| Compound | System | Functional | Remark | Result |
|---|---|---|---|---|
| a-HfO2 (6.7 OH/nm²) | reaction O-H* + Hf(NEtMe)4 → O-Hf(NEtMe)3* + HNEtMe (Hf(NEtMe)4 = tetrakis(ethylmethylamido)hafnium) at a full inhibitor layer of bis(dimethylamino)dimethylsilane (bound by SiMe2(NMe2)2 + H* → SiC4H12N* + C2H7N; 1.7 per nm²), supercell area 1.19 nm², p_gas = 10 Pa | transition-state theory on r2SCAN+rVV10 | not checked against measurements; a surface atom is drawn up, over an unknown barrier; an unconfirmed saddle; one patch of a glass that a learned potential made; with estimated vibrations | log10 of the rate constant of the reaction from the adsorbed state in s⁻¹ (250 °C) -5.8; log10 of the reverse rate constant in s⁻¹ (250 °C) 3.1; log10 of the reaction probability per collision (250 °C) -17.4 |
| native oxide of Co metal (wurtzite CoO(0001) model, 5.7 bridging OH groups per nm²) | reaction O-H* + Ru(cymene)(chd) → O-Ru(cymene)(chd·H)* (Ru(cymene)(chd) = (1,3-cyclohexadiene)(p-cymene)ruthenium), supercell area 1.40 nm², p_gas = 10 Pa | transition-state theory on HSE06-D3(BJ)//r2SCAN+rVV10 | r2SCAN+rVV10 missed its lab check on sticking probabilities; a lower path may exist | log10 of the rate constant of the reaction from the adsorbed state in s⁻¹ (250 °C) -3.3 |
| clean Cu(111) surface | reaction Ru(EtCp)(NC4H4) → Ru(EtCp)* + NC4H4* (Ru(EtCp)(NC4H4) = (ethylcyclopentadienyl)(pyrrolyl)ruthenium) at a full inhibitor layer of aniline (bound by aniline → C6H6N* + ½ H2; 5.4 per nm²), less one molecule per cell,, supercell area 1.48 nm², p_gas = 10 Pa | transition-state theory on rev-vdW-DF2//r2SCAN+rVV10 | not checked against measurements; a higher saddle may lie on the way; a surface atom is drawn up, over an unknown barrier; from a constrained structure, not a true saddle; with estimated vibrations | log10 of the rate constant of the reaction from the adsorbed state in s⁻¹ (250 °C) -14.6 |
| clean Ru(0001) surface | reaction HfCp2Me2 → Hf(C5H5)Me2* + C5H5* (HfCp2Me2 = bis(cyclopentadienyl)dimethylhafnium) at a full inhibitor layer of butanethiol (bound by BuSH → C4H9S* + ½ H2; 5.7 per nm²), supercell area 1.57 nm², p_gas = 10 Pa | transition-state theory on optB88-vdW//r2SCAN+rVV10 | not checked against measurements; a surface atom is drawn up, over an unknown barrier; from a constrained structure, not a true saddle; with estimated vibrations | log10 of the rate constant of the reaction from the adsorbed state in s⁻¹ (250 °C) -48.4 |
| β-Si3N4(0001) with 6.0 Si-H/nm² and 6.0 NH/nm² | reaction N-H* + RuCp2 → N-Ru(C5H5)* + CpH (RuCp2 = bis(cyclopentadienyl)ruthenium), supercell area 1.50 nm², p_gas = 10 Pa | transition-state theory on rev-vdW-DF2//r2SCAN+rVV10 | this method missed its lab check on sticking probabilities; with estimated vibrations | log10 of the rate constant of the reaction from the adsorbed state in s⁻¹ (250 °C) -15.1 |
| clean Mo(110) surface | reaction MoF6 → MoF5* + F* at a full inhibitor layer of butylphosphonic acid (bound by BuPO3H2 → PC4H10O3* + ½ H2; 5.9 per nm²), supercell area 1.54 nm², p_gas = 10 Pa | transition-state theory on optB88-vdW//r2SCAN+rVV10 | not checked against measurements; a structure isn't fully relaxed; each molecule is taken to wait as the bound ion; from a constrained structure, not a true saddle; its electronic state is in doubt; the adsorbed precursor is ionized, so this holds only at about one per cell; the inhibitors move aside, over an unknown barrier; with estimated vibrations | log10 of the rate constant of the reaction from the adsorbed state in s⁻¹ (400 °C) -35.8 |
| O-Ru(cymene)(chd·H)*-decorated amorphous TiO2 (4.1 OH per nm²), made by O-H* + Ru(cymene)(chd) → O-Ru(cymene)(chd·H)* | reaction Ru(cymene)(chd·H)* + H2 → RuH(cymene)(chd·H)* + H* (with that H on an atom that held the fragment, and then RuC16H24 leaves to the gas), supercell area 1.46 nm², p_gas = 10 Pa | transition-state theory on optB88-vdW//r2SCAN+rVV10 | not checked against measurements; a lower path may exist; one patch of a glass that a learned potential made | log10 of the rate constant of the reaction from the adsorbed state in s⁻¹ (250 °C) 0.1 |
| clean TiN(100) | reaction [C6H6N]* + Mo(cht)(CO)3 → [C6H6N]Mo(cht)(CO)2* + CO (Mo(cht)(CO)3 = tricarbonyl(cycloheptatriene)molybdenum) at a full inhibitor layer of aniline (bound by aniline → C6H6N* + ½ H2; 4.5 per nm²), supercell area 1.78 nm², p_gas = 10 Pa | transition-state theory on optB88-vdW//r2SCAN+rVV10 | not checked against measurements; from a constrained structure, not a true saddle; with estimated vibrations | log10 of the rate constant of the reaction from the adsorbed state in s⁻¹ (250 °C) -39.1 |